Sn2SSe3 (P-3m1) by PBE+D3(BJ) -> electron effective mass 0.28 m_0
tetragonal Li2SrNb2O7 (I4/mmm, no. 139), (001) biaxial strain, ε = -3% by DFT-PBEsol (remark: doubtful: the differences between the cells may be largely numerical noise or rounding) -> electron effective mass 0.39 m_0
triclinic YInGeSiO7 (P1, no. 1), (001) biaxial strain, ε = +1% by DFT-PBEsol -> electron effective mass 0.39 m_0
monoclinic hafnium dioxide (P21/c, no. 14), -1.5% biaxial strain in (100), no Poisson relaxation by DFT-PBE -> electron effective mass 1.41 m_0
monoclinic GeSi2N4 (Cc, no. 9), (001) biaxial strain, ε = -1% by DFT-PBE -> electron effective mass 0.48 m_0
HfSn3O8 (C222) by mBJ -> electron effective mass 0.42 m_0
MgSnGe2N4 (Cm), at 10 GPa by DFT-PBEsol -> electron effective mass 0.57 m_0
trigonal ordered Cd0.25Zn0.75Te (P3m1, no. 156), (0001) biaxial strain, ε = -1.2% by DFT-PBEsol -> electron effective mass 0.08 m_0
hexagonal GaAlBN3 (P63mc, no. 186) by r2SCAN+D3(BJ) -> electron effective mass 0.33 m_0
trigonal LaYSc2O6 (P3m1, no. 156) by DFT-PBEsol -> electron effective mass 1.04 m_0
orthorhombic ordered Hf0.5Ti0.5O2 (Pmn21, no. 31), shear strain of +2.25% between the [001] and [010] directions by DFT (LDA) -> electron effective mass 0.95 m_0
rhombohedral ordered GeZr0.5Ti0.5O3 (R3m, no. 160) by DFT-PBEsol (remark: doubtful) -> electron effective mass 1.43 m_0
cubic ordered Ba0.5Ca0.5TiO3 (Fm-3m, no. 225), (111) biaxial strain, ε = +0.75% by r2SCAN+SOC (remark: doubtful: the result may have an error that comes from the set-up or the analysis) -> electron effective mass 0.63 m_0
orthorhombic iodine(III) fluoride (Cmc21, no. 36) by DFT (LDA) (remark: doubtful) -> electron effective mass 2.18 m_0
defect chalcopyrite mercury selenogallate (I-4, no. 82), +2% biaxial strain in (001), no Poisson relaxation by DFT-PBEsol -> electron effective mass 0.10 m_0
Sn4S2SeTe (Pm) by rev-vdW-DF2 -> electron effective mass 0.22 m_0
trigonal TlAuSnF6 (P3m1, no. 156) by DFT-PBEsol -> electron effective mass 1.35 m_0
monoclinic GeC2O6 (C2, no. 5) by DFT-PBE -> electron effective mass 0.77 m_0
TiSiO4 (Cmmm), on the lattice of SnSiO4 by WC -> electron effective mass 0.80 m_0
ZrGeO4 (I41/a), +0.75% uniaxial strain along [001] by GLLB-SC -> electron effective mass 0.86 m_0
trigonal HfSi3O8 (P3m1, no. 156) by DFT (LDA) -> electron effective mass 0.68 m_0
monoclinic ordered Ge0.5Si2.5N4 (Pm, no. 6), (001) biaxial strain, ε = -3.6% by GFN1-xTB (tight binding) -> electron effective mass 0.76 m_0
AgSbF4 (Cmmm) by DFT-PBEsol -> electron effective mass 0.80 m_0
Mg2CdZn3O6 (P3m1), +2.4% biaxial strain in the (11-20) plane by r2SCAN+D4 -> electron effective mass 0.27 m_0
gallium(II) selenide, 2D form by DFT-PBEsol -> electron effective mass 0.15 m_0
orthorhombic Ge2N2O (Cmc21, no. 36), (001) biaxial strain, ε = +1.5% by PW91 -> electron effective mass 0.31 m_0
rhombohedral ordered Mg0.2Zn0.8S0.8Se0.2 (R3m, no. 160) by DFT-PBEsol -> electron effective mass 0.16 m_0
tetragonal BaPbSn2O6 (P4/mmm, no. 123) by DFT-PBE -> electron effective mass 0.20 m_0
tetragonal Ca2TiSiO6 (P4/mmm, no. 123), +1% axial strain along [110] at fixed cross-section by DFT-PBEsol (remark: doubtful) -> electron effective mass 0.54 m_0
monoclinic Y3In4N7 (C2/m, no. 12), same cell size and shape as Y3Sc4N7 by mBJ -> electron effective mass 0.25 m_0
BaSrTi2O6 (Pm), +1.5% uniaxial strain along [100] by revTPSS -> electron effective mass 0.73 m_0
HfZrO4 (I41/a), +1.5% uniaxial strain along [001], other dimensions held by optB88-vdW -> electron effective mass 0.89 m_0